Simulation summary

Q: What does r²SCAN give for Sc4NSe2S (No. 10)?
A: The field gradient Vzz (N) is -0.86 ×10²¹ V/m², the field gradient's asymmetry (N) is 0.65, the quadrupole coupling size (N) is 0.426 MHz, the highest NQR line (N) is 0.388 MHz, the field gradient Vzz (S) is 1.72 ×10²¹ V/m² and the field gradient's asymmetry (S) is 0.97.

Task: estimate the r²SCAN result for NiPd3Ga4 (No. 146).
Answer: field gradient Vzz (Ni) 0.45 ×10²¹ V/m², field gradient's asymmetry (Ni) 0.00, quadrupole coupling size (Ni) 1.75 MHz, highest NQR line (Ni) 0.877 MHz, field gradient Vzz (Pd) 0.95 ×10²¹ V/m² and field gradient's asymmetry (Pd) 0.71